DFT results

bare C54-TiSi2(001), Cl atom (in Cl2Sn; bonded to Sn, and to Ti of the surface; one of 2 alike) of reacted SnCl4 (split into Cl2Sn (on Si and Ti) and 2 × Cl (on Ti)), coverage 0.64 per nm²
functional: r²SCAN ΔSCF on r²SCAN+rVV10 geometries
remark: not checked against measurements; the thin slab distorts; the surface is metastable, as it has a lower form; other products may be lower
BE(Cl 2p3/2) + Φ(adsorbate-free surface) − BE(Cl 2p3/2, Cl bonded to Sn in SnCl4 gas): -4.08 eV
Cl 2p3/2 BE shift, initial-state part (adsorbate-free surface WF added, reference: Cl bonded to Sn in gas-phase SnCl4): -1.47 eV
electronic relaxation part of the work-function-corrected chlorine 2p3/2 XPS shift vs. Cl attached to Sn in SnCl4 vapour (Φ of the adsorbate-free surface added): -2.61 eV

clean β-Si3N4(0001) slab, Cl atom (bonded to Si of the surface; one of 2 alike) of reacted Cl2 (split into 2 × Cl (on Si)), adsorbed at a surface density of 0.67 × 10¹⁴ per cm²
functional: r²SCAN ΔSCF on r²SCAN+rVV10 geometries
remark: not checked against measurements; the surface is metastable, as it has a lower form; other products may be lower
Cl 2p3/2 core-level shift with respect to Cl bound to another Cl in gaseous Cl2: -3.33 eV
initial-state part of the Cl 2p3/2 XPS chemical shift relative to chlorine bonded to one neighboring chlorine in Cl2 vapor: -1.43 eV
screening contribution to the Cl 2p3/2 binding energy shift vs. Cl bonded to Cl in gaseous Cl2: -1.90 eV

pristine Ir(111), Cl atom (bonded to Si) of intact adsorbed SiMe2Cl2, adsorbed at a surface density of 0.98 × 10¹⁴ per cm²
functional: PBEsol ΔSCF on r²SCAN+rVV10 geometries
remark: not checked against measurements; at best metastable, as a reacted form is lower; the hole is probably overscreened in this small cell; a charge-transfer final state, so the main line may lie higher
core-level Cl 2p3/2 binding-energy shift (relative to Cl bonded to Si in gaseous SiMe2Cl2, after adding the adsorbate-free surface's work function): -0.44 eV

pristine Co(0001), Cl atom (bonded to Ta) of intact adsorbed TaCl5, adsorbed at a surface density of 1.19 × 10¹⁴ per cm²
functional: r²SCAN ΔSCF on r²SCAN+rVV10 geometries
remark: not checked against measurements; a charge-transfer final state, so the main line may lie higher
ΔEB(Cl 2p3/2) + Φ(adsorbate-free surface), relative to the average over 5 Cl bonded to Ta in gaseous TaCl5: -3.17 eV
final-state (screening) part of the Cl 2p3/2 shift (relative to Cl bonded to Ta in gaseous TaCl5, a mean over 5 such atoms, after adding the adsorbate-free surface's work function): -1.99 eV

pristine Pt(111), Cl atom (in Cl3Si; bonded to Si, and to Pt of the surface) of reacted SiHCl3 (split into Cl3Si (on Pt) and H (on Pt)), adsorbed at a surface density of 0.94 × 10¹⁴ per cm²
functional: r²SCAN ΔSCF on r²SCAN+rVV10 geometries
remark: not checked against measurements; other products may be lower
BE(Cl 2p3/2) + Φ(adsorbate-free surface) − BE(Cl 2p3/2, Cl bonded to Si in SiHCl3 gas): -2.16 eV
Cl 2p3/2 BE shift, initial-state part (adsorbate-free surface WF added, reference: Cl bonded to Si in gas-phase SiHCl3): 0.69 eV
electronic relaxation part of the work-function-corrected chlorine 2p3/2 XPS shift vs. Cl attached to Si in SiHCl3 vapour (Φ of the adsorbate-free surface added): -2.85 eV

hydroxylated m-HfO2(001) at a bridging OH coverage of 7.6 nm⁻², Cl atom (bonded to Cl, and to Hf of the surface; accepting an H bond from O) of intact adsorbed Cl2, adsorbed at a surface density of 0.95 × 10¹⁴ per cm²
functional: HSE06 ΔSCF on r²SCAN+rVV10 geometries
remark: not checked against measurements; less sure, as electrons probably drifted into a level that the hole pulls down
Cl 2p3/2 core-level shift with respect to Cl bound to another Cl in gaseous Cl2: -1.75 eV

hydroxylated m-ZrO2(-111) at a bridging OH coverage of 4.5 nm⁻², Cl atom (bonded to Si; accepting an H bond from O) of intact adsorbed SiCl4, adsorbed at a surface density of 0.75 × 10¹⁴ per cm²
functional: r²SCAN ΔSCF on r²SCAN+rVV10 geometries
remark: not checked against measurements; partly dissociated, with a bond stretched by over 18%; a bond of the surface opens
chemical shift ΔEb of the chlorine 2p3/2 binding energy relative to chlorine bonded to silicon in SiCl4 vapour: -3.40 eV
Cl 2p3/2 binding-energy shift excluding final-state relaxation, relative to Cl bound to Si in gaseous SiCl4: -1.85 eV
screening contribution to the Cl 2p3/2 binding energy shift with respect to Cl bound to Si in gaseous SiCl4: -1.55 eV

bare, unpassivated (110) InP, Cl atom (in Cl3Si; bonded to Si; Cl-Si 2.06 Å; one of 2 alike) of the adsorbed product of the step Si2Cl6 → SiCl3* + SiCl3* (SiCl3 = trichlorosilyl), adsorbed at a surface density of 0.68 × 10¹⁴ per cm²
functional: PBEsol ΔSCF on r²SCAN+rVV10 geometries
remark: not checked against measurements; the product may have lower forms
chemical shift ΔEb of the chlorine 2p3/2 binding energy relative to chlorine bonded to silicon in Si2Cl6 vapour: -2.10 eV